Computed values

(111) surface of silicon with one H atop every top-layer Si atom, etch step (*Si)3SiF + H2O2(g) → (*Si)2SiF(OH) + *Si(OH) (H2O2 breaking the Si-Si back bond), 1.15 nm^2 surface supercell by HSE06-D3(BJ)//r2SCAN+rVV10 (remark: not checked against measurements) → energy of reaction, separated reactants to product -3.57 eV
GaF3(01-12) surface at its five-coordinated site, ligand transfer F* + AlCl(CH3)2 → Cl* + AlF(CH3)2, which hands Cl to a top Ga atom (originally bonded to 5 F), 2.01 nm^2 surface supercell by HSE06-D3(BJ)//r2SCAN+rVV10 (remark: not checked against measurements; the ligand ends on another atom) → reaction energy at infinite separation of both reactants and products -0.46 eV
bare TiN(100) slab, reaction hexyne → C6H9* + H* (by C-H scission, with the H going to the surface's N; hexyne = 3-hexyne), simulation cell cross-section 1.16 nm² by rev-vdW-DF2//r2SCAN+rVV10 (remark: not checked against measurements) → energy of the adsorbed products relative to the separated reactants -0.13 eV
Al(111) with 0.9 I/nm² on the terrace, etch step *AlI + *I → AlI2(g) (the Al is an adatom, and takes I from the terrace), 1.10 nm^2 surface supercell by rev-vdW-DF2//r2SCAN+rVV10 (remark: not checked against measurements; the open-shell product is less sure) → net reaction energy after product desorption 2.11 eV, desorption energy of the volatile product 2.38 eV
decomposition of surface-bound CH3C(O)2CHC(CH)O to surface-bound CH3C(O)2CHC(C)O and hydrogen adatom on Ru(10-11) by optB88-vdW//rev-vdW-DF2 (remark: not checked against measurements) → ΔEr (each adsorbed species calculated separately) -0.42 eV
otherwise clean 1 ML Ge/Si(001)-(2×1), reaction SiH2CH3* → SiH(CH3)* + H* (decomposition of an adsorbed fragment; the group's H moves to a surface Ge atom that is three or more bonds from its site, and its Si atom bonds to a surface Ge atom that is two bonds from its site) at the two atoms of one dimer (Ge-SiH2CH3 and Ge-H), periodic surface cell, 2.36 nm² by RPBE//r2SCAN+rVV10 (remark: not checked against measurements; a state with two lone dangling bonds may have a lower, spin-polarized form) → energy change of the reaction 0.51 eV
reaction CCCHCCHO* + O* → CCCHCCO* + OH* on the Cu(111) surface by optB88-vdW//rev-vdW-DF2 (remark: not checked against measurements) → ΔEr (each adsorbed species calculated separately) -0.01 eV
bare Pt(111) surface, reaction Hf(MeCp)2Me2 → Hf(MeCp)2Me* + Me* (Hf(MeCp)2Me2 = dimethylbis(methylcyclopentadienyl)hafnium), simulation cell cross-section 1.07 nm² by optB88-vdW//r2SCAN+rVV10 (remark: not checked against measurements; its electronic state is in doubt) → energy of the adsorbed products relative to the separated reactants -2.76 eV
bare W(110) surface, reaction Mo(MeCp)(CO)2(NO) → O* + C8H7MoNO2* (Mo(MeCp)(CO)2(NO) = dicarbonyl(methylcyclopentadienyl)(nitrosyl)molybdenum) at a full inhibitor layer of bis(dimethylamino)dimethylsilane (bound by SiMe2(NMe2)2 → SiC4H12N* + C2H6N*; 1.3 per nm²), less one molecule per cell,, simulation cell cross-section 1.48 nm² by r2SCAN+rVV10 (remark: not checked against measurements) → energy of the adsorbed products relative to the separated reactants -10.98 eV
CH3CCH(ads) → CH2CCH(ads) + H(ads) on Si-terminated NiSi2(111) by rev-vdW-DF2 (remark: not checked against measurements) → ΔEr (each adsorbed species calculated separately) 0.34 eV
the reaction SiFCH3* → CH3* + SiF* on Si-terminated C49-TiSi2(021) (axes a < c < b) by RPBE//rev-vdW-DF2 (remark: not checked against measurements) → ΔEr (each adsorbed species calculated separately) -0.23 eV
decomposition of surface-bound CCHC(C)O to surface-bound CCC(C)O and hydrogen adatom on Mo(110) by optB88-vdW//rev-vdW-DF2 (remark: not checked against measurements) → ΔEr (each adsorbed species calculated separately) 0.13 eV
amorphous Al2O3 with 7.2 OH per nm², reaction O-H* + butanal → O-(butanal·H)*, 1.11 nm² cell by ωB97M-V//r2SCAN+rVV10 (remark: not checked against measurements; includes a surface proton's move; one patch of a glass that a learned potential made; other bonds change too; the slab has a lower form) → energy of the adsorbed products relative to the separated reactants -0.32 eV
reaction MoH(Cp)* → MoH* + (Cp)* on Mo/N-terminated β-Mo2N(001) by optB88-vdW//rev-vdW-DF2 (remark: this method puts whole depositions too far uphill) → ΔEr (each adsorbed species calculated separately) 0.94 eV
amorphous HfO2 with 6.7 OH per 100 Å² of surface, reaction [C4H9O3P]H* + MoO2Cl2 → [C4H9O3P]MoO2Cl* + HCl at a full inhibitor layer of butylphosphonic acid (bound by BuPO3H2 + OH* → PC4H10O3* + H2O; 3.3 per nm²), simulation cell cross-section 1.19 nm² by ωB97M-V//r2SCAN+rVV10 (remark: not checked against measurements; one patch of a glass that a learned potential made) → energy of the adsorbed products relative to the separated reactants -0.48 eV
the reaction CCH2CHCCCH2CHC* → CCHCH2CCCHCHC* + H* on Ir(111) by r2SCAN+rVV10//rev-vdW-DF2 (remark: not checked against measurements) → ΔEr (each adsorbed species calculated separately) -0.20 eV